Simulation summary

According to PET-OMat-S (machine-learned potential), NbPO5 (P4/nmm) (-3% biaxial strain in the (001) plane) has an energy relative to the unstrained cell of 19.97 meV/atom and a mean in-plane stress, positive in tension of -8.051 GPa.
At the PET-OMat-S (machine-learned potential) level, W3Re (Immm) (+0.8% uniaxial strain along [010]) shows an energy relative to the unstrained cell of 1.200 meV/atom and a uniaxial stress, positive in tension of 2.976 GPa.
According to PET-MAD-S 1.6 (machine-learned potential), Mg2TiSiO6 (#146) (-3% uniaxial strain along [1-100]) has an energy relative to the unstrained cell of 8.795 meV/atom and a uniaxial stress, positive in tension of -9.999 GPa.
According to PET-OMat-S (machine-learned potential), Sc2InAlN4 (Pmmm) (+1.5% biaxial strain in the (001) plane) has an energy relative to the unstrained cell of 6.417 meV/atom and a mean in-plane stress, positive in tension of 6.005 GPa.
At the GFN1-xTB (tight binding) level, Mo2SSe3 (P3m1) (+1.5% biaxial strain in the (0001) plane, other dimensions held) (remark: doubtful: it relaxed to a cell whose proportions differ from the given one's by over 8%) shows an energy relative to the unstrained cell of 4.223 meV/atom and a mean in-plane stress, positive in tension of 2.281 GPa.
According to Tersoff (force field), GeSi2 (Cm) (+1.5% uniaxial strain along [001]) has an energy relative to the unstrained cell of 1.904 meV/atom and a uniaxial stress, positive in tension of 1.959 GPa.
According to PET-OMat-S (machine-learned potential), TaNb2N3 (#11) (-1% uniaxial strain along [001]) has an energy relative to the unstrained cell of 0.709 meV/atom and a uniaxial stress, positive in tension of -2.138 GPa.
At the rev-vdW-DF2 level, NbW2Mo3S6Se6 (#189) (-1.5% uniaxial strain along [0001]) shows an energy relative to the unstrained cell of 0.944 meV/atom and a uniaxial stress, positive in tension of -0.923 GPa.
At the MACE-MPA-0 (machine-learned potential) level, ordered Ge0.5Si0.5O2 (#31) (+2.4% biaxial strain in the (001) plane) shows an energy relative to the unstrained cell of 14.67 meV/atom and a mean in-plane stress, positive in tension of 10.85 GPa.
At the GGA-PBEsol level, RuCo2NiSi8 (#47) (+1.5% biaxial strain in the (001) plane, other dimensions held) (remark: doubtful) shows an energy relative to the unstrained cell of 7.202 meV/atom.
According to PET-OMAD-S (machine-learned potential), cuprostibite (Cu2Sb) (-0.5% uniaxial strain along [110]) has an energy relative to the unstrained cell of 0.101 meV/atom and a uniaxial stress, positive in tension of -0.421 GPa.
According to r²SCAN, Nb3MoSe8 (#25) (+1.5% biaxial strain in the (010) plane) (remark: doubtful: it includes the strain energy of another functional's geometry) has an energy relative to the unstrained cell of -2.754 meV/atom.
At the GFN1-xTB (tight binding) level, CoNi3Si8 (#221) (-1.5% biaxial strain in the (111) plane) shows an energy relative to the unstrained cell of 2.362 meV/atom and a mean in-plane stress, positive in tension of -1.952 GPa.
According to LDA, anti-CdCl2-type Cs2O (R-3m) (-1.2% biaxial strain in the (0001) plane) has an energy relative to the unstrained cell of 1.149 meV/atom and a mean in-plane stress, positive in tension of -0.512 GPa.
At the GGA-PBEsol level, CuAu-ordered In0.5Ga0.5Sb (#115) (+2.4% uniaxial strain along [100]) shows an energy relative to the unstrained cell of 3.218 meV/atom and a uniaxial stress, positive in tension of 1.438 GPa.
According to SevenNet-0+D3(BJ) (machine-learned potential), wurtzite ZnS (-3% uniaxial strain along [11-20], other dimensions held) has an energy relative to the unstrained cell of 6.625 meV/atom and a uniaxial stress, positive in tension of -3.676 GPa.